Simulation summary

[r2SCAN+rVV10] clean CoSi2(111) terminated by a Si-Co-Si trilayer, reaction [C4H9S]* + HfCl4 → Cl* + [C4H9S]HfCl3 at a full inhibitor layer of butanethiol (bound by BuSH → C4H9S* + H*; 3.6 per nm²), less one molecule per cell,, 1.10 nm² of surface per supercell: transition-state Bader charge of the reacting Co atom = -1.17 e, transition-state Bader charge of the reacting S atom = -0.66 e, transition-state Bader charge of the reacting Hf atom = 2.21 e, transition-state Bader charge of the reacting Cl atom = -0.77 e
[transition-state theory on r2SCAN+rVV10] clean TiN(100) surface, reaction Ru(EtCp)2 → C14H17Ru* + H* (by C-H scission, on the surface's metal atoms; Ru(EtCp)2 = bis(ethylcyclopentadienyl)ruthenium) at a full inhibitor layer of phenylphosphonic acid (bound by PhPO3H2 → PC6H6O3* + ½ H2; 4.5 per nm²), 1.78 nm² slab cell, gas phase at 10 Pa (remark: not checked against measurements; from a constrained structure, not a true saddle; its electronic state is in doubt; with estimated vibrations): Arrhenius activation energy Ea with the adsorbed state as initial state, T = 250 °C = 3.48 eV, log10 A (s⁻¹), reaction from the adsorbed state, 250 °C = 13.5, log10 of the forward rate constant from the adsorbed state (s⁻¹) at 250 °C = -20.1
[transition-state theory on rev-vdW-DF2//r2SCAN+rVV10] bare Cu(111), reaction HfCl4 → HfCl3* + Cl* at a full inhibitor layer of 1-hexene (bound by BuCHCH2 → C6H11* + ½ H2; 2.7 per nm²), 1.48 nm² cell, gas at 10 Pa (remark: not checked against measurements; the inhibitors move aside, over an unknown barrier; the product can fall back, so it assumes a further step that takes 1 s; the top may be a constrained point on the way into the layer; with estimated vibrations): base-10 logarithm of the per-site net rate in s⁻¹ at 150 °C, assuming no competing reactions = -5.7, base-10 logarithm of the per-site net rate in s⁻¹ at 250 °C, assuming no competing reactions = -6.9, base-10 logarithm of the per-site net rate in s⁻¹ at 350 °C, assuming no competing reactions = -7.7
[r2SCAN+rVV10] a-HfO2 with a surface OH coverage of 6.7 per nm², reaction O-H* + Hf(NMe2)4 → O-Hf(NMe2)3* + HNMe2 (Hf(NMe2)4 = tetrakis(dimethylamido)hafnium) at a full inhibitor layer of isopropanol (bound by iPrOH + OH* → C3H7O* + H2O; 5.0 per nm²), less one molecule per cell,, 1.19 nm² of surface per supercell (remark: one patch of a glass that a learned potential made): transition-state Bader charge of the reacting O atom = -1.32 e, transition-state Bader charge of the reacting H atom = 0.55 e, transition-state Bader charge of the reacting Hf atom = 2.48 e, transition-state Bader charge of the reacting N atom = -1.25 e
[rev-vdW-DF2//r2SCAN+rVV10] H/Ru(0001) (θ = 1 ML, fcc hollows), reaction MoOCl4 → MoCl4* + O*, 1.01 nm² of surface per supercell (remark: r2SCAN+rVV10 missed its lab check on barriers; crowded by its periodic images; the adsorbed molecule is an ion): surface reaction barrier starting from the adsorbed state = 1.74 eV
[rev-vdW-DF2//r2SCAN+rVV10] pristine W(110), MoO2Cl2 adsorbed on a full inhibitor layer of aniline (bound by aniline → C6H6N* + ½ H2; 2.7 per nm²), less one molecule per cell,, 1.48 nm² of surface per supercell (remark: not checked against measurements): molecular adsorption energy, E(surface + molecule) − E(surface) − E(molecule) = -5.16 eV
[HSE06-D3(BJ)//r2SCAN+rVV10] (0001) face of beta-Si3N4 carrying 6.0 silicon-hydrogen bonds and 6.0 NH groups per square nanometre, reaction N-H* + HfCp(NMe2)3 → N-Hf(C5H5)(NMe2)2* + HNMe2 (HfCp(NMe2)3 = (cyclopentadienyl)tris(dimethylamido)hafnium), 1.50 nm² of surface per supercell (remark: not checked against measurements): ΔE_rxn (separated reactants → separated products) = -0.24 eV
[transition-state theory on rev-vdW-DF2//r2SCAN+rVV10] a-SiO2 with a surface OH coverage of 4.1 per nm², reaction O-[C3H9Si]* + TiI4 → O-TiI3* + [C3H9Si]I at a full inhibitor layer of (dimethylamino)trimethylsilane (bound by SiMe3(NMe2) + H* → SiC3H9* + C2H7N; 2.8 per nm²), 1.45 nm² slab cell, gas phase at 10 Pa (remark: not checked against measurements; one patch of a glass that a learned potential made; the slab has a lower form; with estimated vibrations): log10 of the forward rate constant from the adsorbed state (s⁻¹) at 400 °C = -6.5
[transition-state theory on optB88-vdW//r2SCAN+rVV10] a-Al2O3 with a surface OH coverage of 7.2 per nm², reaction O-H* + MoCl5 → O-MoCl4* + HCl at a full inhibitor layer of trimethoxy(phenyl)silane (bound by SiPh(OMe)3 + H* → SiC8H11O2* + CH4O; 1.8 per nm²), less one molecule per cell,, 1.11 nm² slab cell, gas phase at 10 Pa (remark: not checked against measurements; one patch of a glass that a learned potential made; the slab has a lower form; with estimated vibrations): Arrhenius activation energy Ea with the adsorbed state as initial state, T = 400 °C = 0.66 eV, log10 of the forward rate constant from the adsorbed state (s⁻¹) at 400 °C = 8.3, log10 of the reverse rate constant in s⁻¹ at 400 °C = 8.7, log10 of the reaction probability at 400 °C = 0.0
[HSE06-D3(BJ)//r2SCAN+rVV10] Si0.5Ge0.5(100)-(2×1) slab with one H adsorbed on each atom of the surface dimers, reaction RuCp2 → Ru(C5H5)* + C5H5* (RuCp2 = bis(cyclopentadienyl)ruthenium), 1.22 nm² of surface per supercell (remark: not checked against measurements; one random arrangement of the alloy; other bonds change too): E(adsorbed products) − E(separated reactants), with the surface annealed = 1.37 eV
[rev-vdW-DF2//r2SCAN+rVV10] pristine Mo(110), MoCl5 adsorbed on a full inhibitor layer of hexanethiol (bound by HexSH → C6H13S* + ½ H2; 5.9 per nm²), 1.54 nm² of surface per supercell (remark: not checked against measurements; the adsorbed precursor is ionized, so this holds only at about one per cell): molecular adsorption energy, E(surface + molecule) − E(surface) − E(molecule) = -1.15 eV
[HSE06-D3(BJ)//r2SCAN+rVV10] hydroxylated m-ZrO2(-111) with 4.5 bridging OH/nm², reaction Ru(acac)3 → Ru(acac)2* + acac* (Ru(acac)3 = tris(acetylacetonato)ruthenium), 1.33 nm² of surface per supercell (remark: r2SCAN+rVV10 missed its lab check on barriers; a lower, reacted state exists): surface reaction barrier starting from the adsorbed state = 0.97 eV
[transition-state theory on rev-vdW-DF2//r2SCAN+rVV10] native oxide of Co metal (wurtzite CoO(0001) model, 5.7 bridging OH groups per nm²), reaction [C6H6N]* + MoO2Cl2 → Cl* + [C6H6N]MoO2Cl at a full inhibitor layer of aniline (bound by aniline + OH* → C6H6N* + H2O; 3.6 per nm²), less one molecule per cell,, 1.40 nm² slab cell, gas phase at 10 Pa (remark: not checked against measurements; other bonds change too; this method nearly closes the oxide's gap; with estimated vibrations): EA (Arrhenius) for volatile product desorption at 400 °C = 1.43 eV, log10 of the desorption rate constant of the gaseous product in s⁻¹ at 400 °C = 8.0